{"compound": "cubic perovskite RbCdF3", "method": "r²SCAN", "wavenumber of the most intense infrared band [cm^-1]": 421, "intensity of the strongest infrared line [km/mol]": 480, "total infrared intensity [km/mol]": 915, "highest polar LO phonon frequency [cm^-1]": 476}
{"compound": "tetragonal Y2GeWO8", "space_group": "I-4", "method": "r²SCAN", "wavenumber of the most intense infrared band [cm^-1]": 682, "intensity of the strongest infrared line [km/mol]": 2143, "total infrared intensity [km/mol]": 10250, "highest polar LO phonon frequency [cm^-1]": 877}